With MS0, we obtain for a neutral vacant rhodium site (Va_{Rh}) in intermetallic Fe2Ir9Rh (space group P4/mmm, no. 123) (48-atom supercell) (remark: doubtful) a total spin magnetic moment of the cell of 25.07 μ_B.
Calculations on a neutral Mg vacancy in MgY2Cu2 (space group P4/mbm) (30-atom cell) with r²SCAN+D3(BJ)-ATM yield a DOS near EF (about ±0.4 eV) of 0.803 states/eV per atom.
Calculations on the (10-10) surface of TiNb2Ru3 (space group P-3m1) (7.6 Å film) with DFT-r2SCAN yield an average distance from each atom to its closest neighbor of 2.547 Å, a vertical distance between the film's topmost and bottommost nuclei of 6.213 Å and a minimum nearest-neighbour distance of 2.470 Å.
With DFT-r2SCAN, we obtain for substitutional lead on the gallium site (Pb_{Ga}) (site 1 of 3) in intermetallic Sr2NiZn3Ga4 (space group C222, no. 21) (substituted fraction x = 1/12) a DOS near EF (about ±0.4 eV) of 0.446 states/eV per atom.